When CePdSi3 in I4mm is calculated with r2SCAN meta-GGA, the magnetic moment is 0.18 μB/atom.
When orthorhombic K2ZnO2 in No. 72 (gap: HSE06, wavelength: 589, thickness: 500) is calculated with an independent-particle absorption spectrum (r2SCAN, shifted to HSE06's gap), the calculated height of the onset of absorption above the band gap is 0.07 eV, the refractive index at 589 nm is 1.77 and the birefringence at 589 nm is 0.071.
When cubic DyGa3 in No. 221 is calculated with r2SCAN meta-GGA (remark: 4f moments left out), the magnetic moment is 0.00 μB/atom.
We ran r2SCAN meta-GGA on tetragonal FePdSb in No. 129 and found that its magnetic moment is 0.97 μB/atom.
When 4 µm of 3C-SiC, doped to 7e15 cm⁻³ is calculated with DFT (PBEsol), the energy above the binaries is 0.0 meV per atom.
We ran HSE06 hybrid DFT on tetragonal BeTe (beryllium telluride) in No. 136 and found that its calculated band gap is 2.63 eV. When BeTe (F-43m) is measured, the band gap is 2.8 eV (indirect).
When rhombohedral LiY2Rh3(12-32) in No. 166 is calculated with r2SCAN meta-GGA, the surface energy is 1.42 J/m2.
We ran r2SCAN meta-GGA on Si: silicon with 1 B added and 2 Si removed, structure 189a96 and found that its energy from the start is -3.45 eV.
When fourfold-coordinated vacancy adjacent to Y in HfO2 at Δμ(O) = −2 eV is calculated with VASP (PBEsol, Makov-Payne), the depth of the first electron is 1.66 eV, the relaxation energy of the first electron is 1.04 eV and the optical depth of the first electron is 2.70 eV.
When SnS with 10% SnSe, doped with 10^18.55 cm⁻³ Na, grown at 300 °C with anion share 0.85 is calculated with our DFT code (r2SCAN), the log10 of the holes per cm³ is 19.31 and the supersaturation is -0.313 eV.
We ran our DFT code (PBE) on the Rh/Ru(0001) surface strained by −2% and found that its lowest exchange energy with the second layer is 0.32 eV, its height of OH above the scaling line is 0.01 eV, its overpotential of oxygen reduction is 1.23 V and its overpotential of hydrogen evolution is 0.21 V.
When tetragonal Dy5Tl3 in No. 140 (no spin) is calculated with r2SCAN meta-GGA, the formation energy is -0.45 eV/atom.
We ran HSE06+D3 on tetragonal TlInSe2 (thallium indium diselenide) in No. 140 and found that its calculated least direct gap is 0.93 eV, its density is 7.46 g/cm³ and its energy above competing phases is -48 meV/atom. Experimentally, TlInSe2 (I4/mcm) has a smallest direct gap of 1.36 eV (TlSe type, single crystal, forbidden direct transition fit, optical absorption) and a density of 7.18 g/cm³ (tetragonal, single crystal, 293 K).
We ran r2SCAN meta-GGA on tetragonal TbCo2As2 in No. 139 and found that its formation energy is -0.73 eV/atom.
We ran r2SCAN+rVV10 on orthorhombic Cs3OCl in No. 62 and found that its formation energy is -1.67 eV/atom.
When cubic LiMg2Si in No. 225 is calculated with DFT (PBE), the density is 1.92 g/cm³, the energy above competing phases is 145 meV/atom, the cohesive energy is 2.33 eV/atom and the states at Fermi level is 0.50 per eV per atom.
When ErRh4B4 in I41/acd is calculated with r2SCAN meta-GGA, the formation energy is -0.64 eV/atom.
We ran r2SCAN meta-GGA on hexagonal RbZnF3 (rubidium zinc fluoride) in No. 194 and found that its calculated least direct gap is 5.47 eV.
When HfZrBr4Cl4 in P2/c is calculated with r2SCAN+rVV10, the volume is 29.7 Å³/atom.
We ran r2SCAN meta-GGA on Hg2AsCl2 in P21/c and found that its formation energy is -0.57 eV/atom.
When trigonal In2Ge3Te3O18 in No. 165 is calculated with r2SCAN meta-GGA, the volume is 11.8 Å³/atom.
When orthorhombic BaPd2Si in No. 59 is calculated with DFT (PBEsol), the volume is 22.2 Å³/atom.
We ran r2SCAN+rVV10 on tetragonal Ag2WS4 (silver tungsten sulfide) in No. 121 and found that its density is 5.23 g/cm³, its energy above competing phases is 106 meV/atom and its cohesive energy is 4.19 eV/atom.
When the Sr impurity in a 5 nm Ga19In17N36 layer is calculated with VASP (HSE06 on PBE+U geometries), the level above the valence edge is 0.7932 eV, the barrier to electron capture is 0.0872 eV, the log10 of the SRH lifetime is -8.99 s and the internal quantum efficiency at 1000 A/cm² is 8.67 %.
We ran r2SCAN meta-GGA on tetragonal CaMn4Al8H in No. 139 and found that its magnetic moment is 0.00 μB/atom.
We ran r2SCAN meta-GGA on orthorhombic MgZnSnO4 in No. 74 and found that its magnetic moment is 0.00 μB/atom.
When germanium–silicon with 40% silicon content, grown at 900 °C and doped with gallium to 10^19.33 atoms/cm³ is calculated with HSE (25% exact exchange in Si, 33% in Ge) defect energies in mass action (remark: in holes, at the solubility limit), the log10 of the doping limit per cm³ is 20.40.
When rhombohedral ThNI (thorium nitride iodide) in No. 166 is calculated with HSE06+D3, the formation energy is -1.89 eV/atom.
We ran r2SCAN+rVV10 on cubic Th4B(111) in No. 221 and found that its work function is 3.43 eV.
When Sr2HgBr6 in R-3 is calculated with HSE06 hybrid DFT, the calculated least direct gap is 3.28 eV.
We ran HSE (25% exact exchange in Si, 33% in Ge) defect energies with mass action on silicon–germanium with 47% germanium content, grown at 900 °C and doped with gallium to 10^19.5 atoms/cm³ (remark: in holes, at the solubility limit) and found that its log10 of the doping limit per cm³ is 20.24.
When the (0001) surface of Mg2Ga in P-62c is calculated with r2SCAN meta-GGA, the surface energy is 0.78 J/m2.